## reactant complex of the gas-phase abstraction Mo(PhEt)2 + H → Mo(cyclo[C(CH2CH2)CHCHCHCHCH])(PhEt) + H2, doublet; PhEt: ethylbenzene
ωB97M-V//ωB97X-D3(BJ) results
remark: not checked against measurements
relative enthalpy ΔH at 298 K (isolated reactants taken as zero): 0.5 kJ mol⁻¹

## water-solvated C₂H₄O₂S, singlet, protonated at carboxyl O and thiol S; ligand, in any protonation state: thioglycolate
ωB97M-V/SMD//B3LYP-D4 with 12 explicit outer waters results
average total IAO charge on the outer-sphere water molecules: 0.00 e

## pseudomorphic vanadium on platinum (111), 1-monolayer film
r2SCAN+rVV10 results
remark: the slab's magnetism may be an artefact
WF: 4.42 eV
shortest adlayer–Pt(substrate) interatomic distance, first adlayer: 2.58 Å
average Bader charge of the first-layer atoms: 0.52 e
absolute Hirshfeld spin moment per atom of the top layer: 1.47 μ_B
first moment of the top layer's d-projected DOS relative to E_F: 0.32 eV

## gaseous ZrF4(OH2)⁻, doublet, in loosely held pieces, anion of: aquatetrafluorozirconium
ωB97X-D3(BJ) results
stockholder (Hirshfeld) charge on Zr: 0.52 e
minimum Hirshfeld atomic charge q(F): -0.36 e
highest net charge on an individual fluorine atom from Hirshfeld population analysis: -0.34 e
spin population (Hirshfeld) of the zirconium atom: 0.91
spin population (Hirshfeld) of each fluorine atom: 0.02

## amorphous In-Zn oxide (In:Zn = 2:1), O atom (bonded to 3 In and 1 Zn; 2.99 Å from the defect) at an O vacancy holding one H (charge -1; as H on metal; the missing O was bonded to 3 In; nearest metals In at 1.5 Å, In at 2.1 Å, In at 2.4 Å, Zn at 2.4 Å and In at 3.6 Å)
LAK on r2SCAN geometries results
remark: such values missed their lab check; a learned potential made the glass; it may ionize in a larger cell; metals trap two of the electrons, and in HSE06 such forms are almost never as stable as charge +1; includes a lasting rearrangement of the glass
electric quadrupole coupling constant C_Q of the O-17 nucleus: 2.10 MHz

## uncovered W(100) substrate, one impact of a neutral 8 eV He atom, incident along the normal, on a line that passes 1.63 Å from W at the top and 1.06 Å from W 1.5 Å below the top, slab at 0 K
r2SCAN molecular dynamics results
remark: not checked against measurements; one trajectory, not a mean
kinetic energy of the scattered He: 6.96 eV
kinetic energy of reflected helium normalised to its impact energy (E/E_0): 87.0 %
angle of emergence of the backscattered He from the normal: 15 °
angle through which the reflected He projectile is deflected from its original direction: 165 °

## MoCl₅ on Si(111) whose top Si atoms each carry one H, intact molecule, surface coverage 0.87 nm^-2
r2SCAN+rVV10 results
remark: the gap nearly closes, so it's sensitive to the cell and method
sum of the net atomic Bader charges over the adsorbate: -0.29 e
vacuum level shift ΔE_vac due to adsorption: 0.92 eV
size of the Hirshfeld-partitioned spin moment on the adsorbed species: 1.29 μ_B

## cubic BAs, P atom occupying a B lattice site, in the q = +2 charge state
DFT-HSE06 results
remark: from a small supercell, whose images affect the defect strongly
onsite force constant Φ_ii of the phosphorus atom along any direction: 18.8 eV/Å²

## amorphous HfO2 with 6.7 OH per nm², reaction PH2(tBu) → PH(tBu)* + H* (PH2(tBu) = (tert-butyl)phosphine), 1.19 nm² cell, gas at 10 Pa
transition-state theory on r2SCAN+rVV10 results
remark: this method missed its lab check on sticking probabilities; from a constrained structure, not a true saddle; one patch of a glass that a learned potential made; other bonds change too; the product can fall back, so it assumes a further step that takes 1 s; with estimated vibrations
log10 of the site-normalized net reaction rate in s⁻¹ at 150 °C, with competing channels neglected: -23.0
log10 of the site-normalized net reaction rate in s⁻¹ at 250 °C, with competing channels neglected: -21.3
log10 of the site-normalized net reaction rate in s⁻¹ at 350 °C, with competing channels neglected: -20.1
log10 of the site-normalized net reaction rate in s⁻¹ at 450 °C, with competing channels neglected: -19.2

## non-crystalline In–Ga–Zn oxide with [In]:[Ga]:[Zn] = 3:1:1, O atom (bonded to 4 In; 3.39 Å from the defect) at an O vacancy (charge +2; the missing O was bonded to 2 In and 1 Zn; nearest metals In at 2.6 Å, In at 2.6 Å, Zn at 2.9 Å, Ga at 3.1 Å and In at 3.5 Å)
LAK on r2SCAN geometries results
remark: such values missed their lab check; a learned potential made the glass; includes a lasting rearrangement of the glass
electric quadrupole coupling constant C_Q of the O-17 nucleus: 1.51 MHz

## Ruddlesden-Popper Ca2ZrO4, stress-free, space group Pbca
r2SCAN+rVV10 results
remark: not checked against measurements
oxygen character of the valence-band-edge states: 0.94
calcium character of the valence-band-edge states: 0.05
CBM Zr fraction: 0.82
CBM Ca fraction: 0.12
CBM O fraction: 0.05

## the gas-phase dissociation ScI2 → ScI + I
B2GP-PLYP-D3(BJ)//ωB97X-D3(BJ) results
remark: not checked against measurements; a ground state's spin is unsure
dissociation energy at 0 K: 3.72 eV

## p-OSG (SiCOH) with 2 CH3 per 3 Si (cell composition Si₂₇C₁₈O₄₅H₅₄), one HCl molecule, lowest-energy solute site in one amorphous cell, centred 3.01 Å from the nearest atom of the solute-free host, minimum solute–host separation r(H–O) = 1.78 Å
rev-vdW-DF2 on r2SCAN+rVV10 geometries results
remark: not checked against measurements; the glass is a bond-switching model
dissolution energy (referenced to the free gas, negative if favorable): -0.44 eV

## BaSb₃ (C2/m), r2SCAN-relaxed structure, c < b < a
DFT-r2SCAN results
remark: without dispersion, so weakly bound layers or chains may lie too far apart
ratio λ/⟨σ⟩ of mean free path to direction-averaged conductivity (constant λ): 133 ×10⁻¹⁶ Ω m²

## amorphous InGaZnO4 (cooled at 3 K/ps), H atom (neighbours Zn at 1.65 Å (which has 3 O), Zn at 1.95 Å (5 O); nearest O at 2.69 and 2.78 Å) at an O vacancy holding one H (charge 0; as H on metal; the missing O was bonded to 1 In, 1 Ga and 1 Zn; nearest metals Ga at 2.0 Å, In at 2.0 Å, Zn at 2.1 Å, Zn at 2.8 Å and Ga at 3.0 Å)
DFT-r2SCAN results
remark: not checked against measurements; a learned potential made the glass; it may ionize in a larger cell; this form is never the stable one in HSE06
A_iso(¹H): 150 MHz
principal value of A(¹H) with the smallest magnitude: 147 MHz
¹H A-tensor principal value (middle by absolute value): 148 MHz
principal ¹H hyperfine coupling constant of greatest magnitude: 155 MHz

## α-Al₂O₃ (R3̄c), interstitial Co atom, net spin moment: 2 μB for charge +1, 1 μB for charge 0
DD-r2SCAN results
remark: one charge is never the lowest (negative U)
(0/+) CTL above the VBM: 9.13 eV
(0/+) CTL below the CBM: 1.02 eV

## β-Si₃N₄, Fe atom occupying a Si lattice site, charge -1, spin 5/2, about Cs symmetry, nucleus: N with 2 Si at 1.69 Å and 1 Fe at 1.90 Å, 1.9 Å from the atom with the most spin
DFT-HSE06 results
nitrogen-14 hyperfine interaction tensor eigenvalue closest to zero: 4.19 MHz
intermediate-magnitude principal value of the ¹⁴N hyperfine tensor: 6.18 MHz
largest-magnitude principal value of the ¹⁴N hyperfine tensor: 7.32 MHz
core polarisation term of the ¹⁴N isotropic HFCC: -1.50 MHz

## gas-phase ion-pair formation e⁻ + SiBr(OMe) → SiBr⁺ + OCH3⁻ + e⁻
PBE0-D3(BJ)//ωB97X-D3(BJ) results
remark: not checked against measurements
thermochemical onset at 0 K: 10.53 eV

## α-cristobalite SiO2(101) with 4.9 single silanols per nm², C atom (in C5H9N2, which has no bond to the surface; bonded to H, C and N; one of 2 alike) of reacted 1,3-dimethylimidazol-2-ylidene (turned into C5H9N2 (with H from the slab, with no bond to the surface)), coverage 0.61 per nm²
r2SCAN ΔSCF on r2SCAN+rVV10 geometries results
remark: not checked against measurements; other products may be lower
core-level C 1s binding-energy shift (relative to C bonded to H, C and N in gaseous IMe): 1.30 eV
initial-state part of the C 1s shift (relative to C bonded to H, C and N in gaseous IMe): 1.89 eV
final-state (screening) part of the C 1s shift (relative to C bonded to H, C and N in gaseous IMe): -0.59 eV

## Chevrel-phase YMo₆S₈, after r2SCAN structural relaxation
r2SCAN + Boltzmann transport with a constant mean free path results
remark: not checked against measurements
transverse orbital magnetoresistance Δρ/ρ at Bλ = 100 T nm (averaged over three axes): 1.2 %
transverse orbital magnetoresistance Δρ/ρ at Bλ = 1000 T nm (averaged over three axes): 30 %
three-axis-averaged longitudinal orbital magnetoresistance at Bλ = 100 T·nm: 0.46 %
three-axis-averaged longitudinal orbital magnetoresistance at Bλ = 1000 T·nm: 15 %

## rutile GeO₂ (P4₂/mnm), Hf atom occupying a Ge lattice site, direction-averaged, at a neutral defect density of 1e20 cm^-3
r2SCAN + T-matrix and Boltzmann transport results
remark: this method missed its lab check
phonon thermal conductivity degradation (T = 300 K): 30 %
excess thermal resistivity at room temperature: 7.9 m K/kW

## In-site-doped InGaZnO₄ (R3m, Hf/(Hf + In) = 6.25 at.%, N_Hf = 7.7×10²⁰ cm⁻³), crystal with Ga and Zn in separate layers, periodic array of neutral dopants, at the undoped r2SCAN lattice, site symmetry 3m, no spin-orbit coupling
TASK on r2SCAN geometries results
remark: not checked against measurements; another form is close in energy, and other methods may prefer it
dopant-induced VB edge shift (host-core reference): 0.003 eV
Bloch character retained by the valence band edge: 99 %
Hf contribution to the valence band maximum: 0.0 %
dopant-induced CB edge shift (host-core reference): -0.002 eV
spectral weight retained by the conduction band edge: 99 %
Hf character at the bottom of the conduction band: 0.6 %

## pair of neutral Co and Hf atoms in vacuum, lowest state found, referenced to the free atoms
scalar-relativistic CCSD(T) results
remark: not checked against measurements
potential energy of interaction with the atoms 0.3 Å apart: 10609.6 eV
potential energy of interaction with the atoms 0.35 Å apart: 7019.4 eV
potential energy of interaction with the atoms 0.4 Å apart: 4727.5 eV
potential energy of interaction with the atoms 0.8 Å apart: 372.1 eV
potential energy of interaction with the atoms 0.9 Å apart: 210.3 eV

## Al(CH₃)₂Cl* + RuCl₂(CO)₃* → Al(CH₃)₂Cl₂* + RuCl(CO)₃* on RuAl(100) (Al termination)
optB88-vdW//rev-vdW-DF2 results
remark: the same calculation in rev-vdW-DF2 missed its lab check; close to its periodic image, so may depend on the cell's size; no saddle, as the path falls straight to the products
activation energy along the proposed path, from separately adsorbed reactants: 0.14 eV

## pair of neutral C and I atoms in vacuum, unrestricted formalism, lowest electronic state obtained
scalar-relativistic LDA results
remark: unlike r2SCAN's
net number of unpaired spins at a separation of 0.8 Å: 1
net number of unpaired spins at a separation of 1 Å: 1

## elementary step CF₂C(O)O* + * → CFC(O)O* + F* on Ru(0001)
rev-vdW-DF2 results
remark: this method missed its lab check
activation barrier relative to the adsorbed reactant: 0.43 eV

## gas-phase reaction Ir(MeCp)(CO)2 + NH3 → Ir(NH2)(CO)2 + MeCpH
CCSD(T)//PBE0-D3(BJ) results
remark: not checked against measurements
ΔH_rxn at 298 K: 156.7 kJ mol⁻¹

## SiO adsorbed on Si-terminated TaSi2(10-12)
r2SCAN+rVV10//rev-vdW-DF2 results
remark: the same calculation in rev-vdW-DF2 missed its lab check
chemisorption or physisorption energy (negative if bound): -2.99 eV
reaction energy to form it from the gases H₂O, SiH₄ and H₂: -1.23 eV

## metal-insulator-metal stack of monoclinic (010) ZrO₂ with (001) TiN electrodes and an additional oxygen dose of 5.5 × 10¹⁴ atoms/cm², added N atom (bonded to 1 N at 1.37 Å, 2 Ti at 1.97 to 1.98 Å and 1 Zr at 2.31 Å; 0.7 Å outside the electrode's outer plane) at interstitial N (0.7 Å outside the electrode's outer plane) in a stack
DFT-r2SCAN results
remark: one small model of the interface; includes a wider rearrangement of the stack
N Bader charge (ground state): -0.97 e

## NiAl (Pm-3m), Ti-Ti pair (Ti on Al's site), CsCl type structure, 108-site supercell, 2.95 Å apart, on lattice sites 2.86 Å apart, sharing 4 host neighbours
DFT-r2SCAN results
remark: not checked against measurements
pair binding energy (positive when binding is favorable): -0.201 eV

## As₂Se₃ (C2/m), Cu atom occupying an As lattice site, 4i Wyckoff site, 6 Se neighbours, mean distance 2.68 Å, chemical potentials set to the elemental phases
r2SCAN+rVV10 with HSE06 band edges results
remark: not checked against measurements
energy of defect formation with the Fermi level at the gap centre: 0.37 eV
stable charge state q at midgap E_F: -1 e

## non-crystalline In–Ga–Zn oxide with [In]:[Ga]:[Zn] = 2:1:1, O atom (bonded to 3 In and 1 Ga at 1.91 to 2.51 Å), quenched structure 2, no defects
r2SCAN with semicore states results
remark: such values missed their lab check; a learned potential made the glass
electric quadrupole coupling constant C_Q of the O-17 nucleus: -2.64 MHz